## Cu(cyclo[CH2CH2CHCHCH2CHCHCH])(hfac) adsorbed on Al-terminated θ-CuAl2(001), hfac: hexafluoroacetylacetonate
rev-vdW-DF2 results
remark: a pose with a barely broken bond is lower; some starts fell apart, so it may be short-lived
internal Cu-O bond length of the adsorbate: 2.16 Å
maximum C-F bond length within the adsorbate: 1.38 Å